DFT results

r²SCAN gives brittle cleavage along a (111) sheet of Sn solutes occupying Rh lattice sites in cubic Rh in #225 (Γ_Sn = 4.0 nm⁻² (1 per 4 primitive 2D cells), cell charge q = 0, cut between atomic planes spaced by 2.19 Å, post-cleavage state with Sn on the geometry-optimized surface) a vacuum work function (of the face with Sn) of 4.8 eV.
r2SCAN+rVV10 on rescaled PBEsol geometries gives the (501) surface of W in Im-3m (unreconstructed, vicinal to (100)) (remark: not checked against measurements) a vacuum work function of 4.1 eV. As measured, W (Im-3m) has a work function of 4.55 eV (thermionic).
RPBE on rescaled PBEsol geometries gives a (112)-oriented cubic Co surface in #225 (unreconstructed (111) vicinal) (remark: not checked against measurements) a vacuum work function of 4.3 eV. When Co (fcc, Fm-3m) is measured, the work function is 5 eV.